{"compound": "H2O2-induced oxidation in water of the Si–Ge linkage in a Si(GeH3)(OH)2–GeH3 cluster representing SiGe", "system": "with 2 extra explicit solvent waters and 1 molar etchant, an alternative (concerted oxidation) to the lowest-lying pathway found", "method": "r2SCAN-D4/SMD//B3LYP-D4", "remark": "this method missed its lab check; ωB97M-V's barriers for Ge and SiGe are far above those from measured etch rates", "Gibbs free energy of activation ΔG‡ at 25 °C for the greatest climb from the reactants or any previously reached minimum [kJ mol⁻¹]": 46.7}
{"compound": "Al-N hydrolysis step in acidic wet etching of AlN (modeled by the AlCl2(H2O)-NH2 cluster) with aqueous H3O⁺", "system": "3 extra explicit H2O, [etchant] = 1 M, hydrolysis pathway", "method": "PBE0-D3(BJ)/SMD//B3LYP-D4", "remark": "this method missed its lab check; the metal has fewer neighbors than in many solids, so may react far more easily than its film; the metal may hold too few waters; ωB97M-V's barriers on metals are below measured ones", "Gibbs free energy of activation ΔG‡ at 25 °C for the greatest climb from the reactants or any previously reached minimum [kJ mol⁻¹]": 57.5, "log10(k_Eyring/s⁻¹) per bond at 25 °C with 1 mol/L etchant": 2.7}
{"compound": "aqueous cleavage of the Ge-Ge bond of Ge(OH)2-Ge on an edge of a ten-atom cage cut from germanium and capped with H, as on a (100) face (a cluster model of germanium) by water", "system": "direct pathway with no adduct intermediate, in pure water, 3 extra water molecules treated explicitly", "method": "ωB97M-V/SMD//B3LYP-D4", "remark": "this method missed its lab check; rough, as its top isn't a saddle; ωB97M-V's barriers for Ge and SiGe are far above those from measured etch rates", "Gibbs free energy of activation ΔG‡ at 25 °C for the greatest climb from the reactants or any previously reached minimum [kJ mol⁻¹]": 129.7, "log10 of the pseudo-first-order Eyring rate constant per bond in s⁻¹ at 25 °C in pure water": -9.9}
{"compound": "aqueous cleavage of the Si-H bond of Si-H at a corner of a ten-atom cage cut from silicon and capped with H, as on a (111) face (a cluster model of silicon) by water (helped by H3PO4)", "system": "3 extra explicit H2O, [etchant] = 1 M, direct, adduct-free alternative to the lowest pathway found", "method": "PBE0-D3(BJ)/SMD//B3LYP-D4", "remark": "this method missed its lab check", "Gibbs free energy of activation ΔG‡ at 25 °C for the greatest climb from the reactants or any previously reached minimum [kJ mol⁻¹]": 149.2}
{"compound": "Ge–Ge bond oxidation in Ge(GeH3)(OH)F-GeH3 (a germanium cluster model) by H2O2 in aqueous solution", "system": "reactants plus 3 explicit H2O, etchant conc. 1 M, multistep oxidative route", "method": "r2SCAN-D4/SMD//B3LYP-D4", "remark": "this method missed its lab check; ωB97M-V's barriers for Ge and SiGe are far above those from measured etch rates", "Gibbs free energy of activation ΔG‡ at 25 °C for the greatest climb from the reactants or any previously reached minimum [kJ mol⁻¹]": 69.6, "log10(k_Eyring/s⁻¹) per bond at 25 °C with 1 mol/L etchant": 0.6}
{"compound": "solution-phase oxidation by HO2⁻ of the Ge–Si linkage in Ge(OH)F2–SiH3 (a cluster mimicking SiGe, with water as solvent)", "system": "3 further explicit waters, etchant at 1 mol/L, a second alternative to the lowest path found, multistep oxidation", "method": "r2SCAN-D4/SMD//B3LYP-D4", "remark": "this method missed its lab check; ωB97M-V's barriers for Ge and SiGe are far above those from measured etch rates", "Gibbs free energy of activation ΔG‡ at 25 °C for the greatest climb from the reactants or any previously reached minimum [kJ mol⁻¹]": 111.7}
{"compound": "the aqueous cleavage of the Si-C bond of Si(OH)2F-CH3 (a cluster model of a low-k organosilicate) by HF with H3O⁺", "system": "3 further explicit waters, etchant at 1 mol/L, its parts already together, an alternative to the lowest path found, associative path", "method": "PBE0-D3(BJ)/SMD//B3LYP-D4", "remark": "this method missed its lab check", "Gibbs free energy of activation ΔG‡ at 25 °C for the greatest climb from the reactants or any previously reached minimum [kJ mol⁻¹]": 153.5}
{"compound": "F⁻ attack on a TaO(OH)2-OTaO(OH)2 cluster representing Ta2O5 with Ta–O bond rupture in aqueous medium", "system": "2 additional explicit waters, etchant concentration 1 mol/L, via initial coordination of the entering group to the metal", "method": "r2SCAN-D4/SMD//B3LYP-D4", "remark": "this method missed its lab check; rough, as its top isn't a saddle; the metal has fewer neighbors than in many solids, so may react far more easily than its film; the metal may hold too few waters; ωB97M-V's barriers on metals are below measured ones; forms with a further bridge, which can be much lower, were left out", "Gibbs free energy of activation ΔG‡ at 25 °C for the greatest climb from the reactants or any previously reached minimum [kJ mol⁻¹]": 39.1, "log10(k_Eyring/s⁻¹) per bond at 25 °C with 1 mol/L etchant": 5.9}